| Crystal | Case | Theory | Remark | Result |
|---|---|---|---|---|
| amorphous In-Ga-Zn oxide (In:Ga:Zn = 1:4:1) | Ga atom (bonded to 4 O; 2.40 Å from the defect) at an O vacancy holding two H (charge 0; as two H on metals; the missing O was bonded to 1 In, 1 Ga and 1 Zn; nearest metals Ga at 1.7 Å, Zn at 2.1 Å, In at 2.3 Å, Ga at 3.3 Å and Ga at 3.7 Å) | DFT (r2SCAN) | not checked against measurements; a learned potential made the glass; with the core hole its sign may differ | initial-state Ga 1s core-level shift (CLS) from the mean Ga binding energy in the defect-free film 0.07 eV; change in the atom's initial-state Ga 1s binding energy on introducing the defect 0.10 eV |
| third transition state in the aqueous cleavage of the Sn-O bond of SnF3-OSi(OH)3 (a cluster model of a silicate of Sn) by HF | 3 further explicit waters, etchant at 1 mol/L, a path on which the metal first binds the new group; at this point: Sn-O breaks | B3LYP-D4/C-PCM | - | r(Sn–O_leaving) 2.791 Å; imaginary frequency (absolute value) 58 cm-1 |
| indium monophosphide | complex formed by an indium monovacancy and phosphorus on the indium site, charge 0, spin 1/2, about Cs symmetry, nucleus: In with 4 P at 2.51 to 2.73 Å, 6.27 Å from the atom with the most spin, mean of 2 alike | hybrid DFT (HSE06) | a lower, rearranged state exists | atomic spin population (Voronoi partitioning) 0.007 electrons; PAW-sphere s spin population of the atom 0.002 electrons; p-orbital spin population in the atom's PAW sphere 0.005 electrons; atomic d spin population ρd (PAW sphere) 0.001 electrons |
| gallium zinc oxide (amorphous, 2 Ga per 1 Zn) | O atom (bonded to 2 Ga and 1 Zn; 3.54 Å from the defect) at an O vacancy holding one H (charge +1; as H on metal; the missing O was bonded to 2 Ga and 1 Zn; nearest metals Ga at 1.7 Å, Zn at 3.0 Å, Ga at 3.0 Å, Ga at 3.2 Å and Ga at 3.5 Å) | LAK on r2SCAN geometries | such values missed their lab check; a learned potential made the glass; includes a lasting rearrangement of the glass | nuclear quadrupole coupling constant C_Q of ¹⁷O 4.92 MHz |